DFT results

crystal  space group  method  result
Ga$_2$IrPtSr  P4/nmm  r2SCAN  Ir 5d PDOS per atom integrated over occupied states 8.2; centre of gravity of the occupied Ir 5d states with respect to the Fermi energy -2.35 eV; Pt 5d PDOS per atom integrated over occupied states 9.1; centre of gravity of the occupied Pt 5d states with respect to the Fermi energy -3.54 eV; Ga 4s PDOS per atom integrated over occupied states 1.3; centre of gravity of the occupied Ga 4s states with respect to the Fermi energy -6.76 eV
CsK2Au3P2  R-3m  r2SCAN + SOC  VB spin splitting 0.00 meV; VB spin-splitting coefficient α 0.00 eV Å; SOC-induced conduction-band spin splitting 0.00 meV; linear spin-splitting coefficient of the conduction band 0.00 eV Å
BiPtAlO6  P-31c  r2SCAN  rigidity modulus 98.4 GPa; Young's modulus E 245 GPa; Poisson coefficient 0.24; ρ 8.77 g/cc; bulk modulus B 155 GPa; universal elastic anisotropy (A$_U$) 0.45
MgZr3As4  Cmmm  r2SCAN  ε$_1$ at 633 nm 2.7; imaginary part of the dielectric constant at a wavelength of 633 nm 16
F$_6$FrMnV  Imma  r2SCAN+U  E above hull 0.0 meV/atom; ρ 4.85 g/cc; formation enthalpy with spin-orbit coupling -3.138 eV per atom
Cs2HfBr4F2  I4/mmm  HSE06  computed minimum direct energy gap 4.55 eV; computed E$_{gap}$ with SO coupling 4.50 eV; computed smallest direct gap including spin–orbit coupling (SOC) 4.52 eV
SrGaPO  P63mc  r2SCAN  O NQCC (absolute value) 3.91 MHz; highest pure quadrupole resonance frequency of oxygen 1.17 MHz
Ni$_2$Sn$_2$Sr  Fddd  r2SCAN  unscreened free-carrier plasma energy ħω_p 3.35 eV; lowest bare plasma energy over all polarisations 3.11 eV; lowest plasmon energy 12.53 eV; LSPR quality factor −ε′/ε″ (λ = 633 nm) 0.35; solar-weighted absorptance of an optically thick sample 44 %; visible light transmittance of a 10 nm film 44 %